DFT results

1. low quartz (silica), Na-C pair (Na$_\text{i}$–C$_\text{Si}$), charge 0, spin 1/2, about C1 symmetry, nucleus: Na with 6 O at 2.10 to 2.77 Å, part of the defect, 2.91 Å from the atom with the most spin: DD-PBE0 on HSE06 geometries quadrupole coupling eQVzz/h of ²³Na -6.60 MHz, net spin on the atom (in its Voronoi cell) 0.004 electrons